At the GGA-PBEsol level, the (100) surface of CaNiGe (P4/nmm) (10.3 Å film) shows a density of states N(E) averaged over approximately EF ± 0.2 eV of 0.801 states/eV per atom. According to LDA, a 2D sheet of monoclinic Hf₂S₃Se₃V (Cm) (1 layer) has a density of states N(E) averaged over approximately EF ± 0.2 eV of 0.559 states/eV per atom, a spin polarisation in the vicinity of the Fermi level of 90.70 % and a largest on-site spin moment of 1.151 Bohr magnetons. At the r²SCAN+SOC level, the (100) facet of tetragonal Au₅MgSr (I-4m2) (10.7 Å film) shows a density of states N(E) averaged over approximately EF ± 0.2 eV of 0.360 states/eV per atom. At the rMS-RPBEl level, a film, in (001) orientation, of Ni₄S (about 10 Å thick) shows a density of states N(E) averaged over approximately EF ± 0.2 eV of 1.123 states/eV per atom. At the SOGGA level, the (100) facet of tetragonal AlW (P4/nmm) (13.0 Å film) shows a density of states N(E) averaged over approximately EF ± 0.2 eV of 0.538 states/eV per atom. At the mBEEF level, a (010) film of Y6N5F (about 10 Å thick ({110} on the underlying cubic axes), with In for the outermost Y) shows a density of states N(E) averaged over approximately EF ± 0.2 eV of 0.123 states/eV per atom. At the r²SCAN level, orthorhombic GeOZr₃ (Cmcm) shows a density of states N(E) averaged over approximately EF ± 0.2 eV of 0.352 states/eV per atom. According to vdW-DF3-opt1, the (110) facet of tetragonal CuScZr₄ (P4/mmm) (8.9 Å film) has a density of states N(E) averaged over approximately EF ± 0.2 eV of 1.477 states/eV per atom. At the r²SCAN level, the (110) facet of monoclinic Au₂CuPd₂ (C2/m) (14.1 Å film) shows a density of states N(E) averaged over approximately EF ± 0.2 eV of 0.422 states/eV per atom. According to r²SCAN, a film, in (101) orientation, of B₂Co₂Gd (about 10 Å thick, with Fe for the outermost Co) has a density of states N(E) averaged over approximately EF ± 0.2 eV of 0.390 states/eV per atom, a spin polarisation in the vicinity of the Fermi level of 40.69 % and a largest on-site spin moment of 7.096 Bohr magnetons. According to MVS, Ta4In (C2/m) has a density of states N(E) averaged over approximately EF ± 0.2 eV of 0.776 states/eV per atom. According to LDA, the (110) facet of tetragonal AuCu₄ (I4/m) (16.5 Å film) has a density of states N(E) averaged over approximately EF ± 0.2 eV of 0.290 states/eV per atom.